Simulation summary

DFT-PBEsol predicts that the Σ5 (210)[001] symmetric tilt GB in CsCl-type RuAl with Mn on Al sites (solute coverage 2.51 atoms/nm²) has a magnetic moment of the Mn solute of 2.56 μB.
DFT (LDA) gives Mn at the Σ3(112)[1-10] symmetric tilt GB in fcc Cu (taking the place of copper atoms, 6.39 solute atoms per square nanometre) a magnetic moment of the Mn solute of 3.20 μB.
DFT-PBEsol predicts that Mn at the Σ9 symmetric tilt GB in fcc Ir with boundary plane (114) and tilt axis [1-10] (taking the place of iridium atoms, 0.8 solute atoms per square nanometre) (remark: a lower structure may exist) has a magnetic moment of the Mn solute of 3.33 μB.
DFT-r2SCAN predicts that the manganese impurity in the Σ = 5 (001) twist grain boundary of bcc molybdenum (taking the place of molybdenum atoms, 1.01 solute atoms per square nanometre) (remark: the functionals differ on the solute's moment) has a magnetic moment of the Mn solute of 2.83 μB.
DFT-PBEsol gives Mn replacing Si at a (011) twin boundary in NiSi (MnP-type) (solute coverage 1.51 atoms/nm²) (remark: the solute's site lies off the boundary plane) a magnetic moment of the Mn solute of 3.65 μB.